substitutional Pd on the Mo site in amorphous Mo2C, mean over sites; r2SCAN meta-GGA (remark: not checked against measurements; a learned potential made the glass); E_f of the substitutional defect relative to bulk Pd and bulk Mo 0.61 eV
unsupported 8-cation-layer HfO2 (112) slab cleaved from the tetragonal P42/nmc phase, indexed on a 3.6 × 3.6 × 5.2 Å cell, with 1 × (O added as a peroxide) on each face per 36 Å² cell; r²SCAN+rVV10 (remark: not checked against measurements); bond length averaged over cation layer 1 as counted from each of the two surfaces 2.101 Å; bond length averaged over cation layer 2 as counted from each of the two surfaces 2.137 Å; bond length averaged over cation layer 3 as counted from each of the two surfaces 2.169 Å; bond length averaged over cation layer 4 as counted from each of the two surfaces 2.128 Å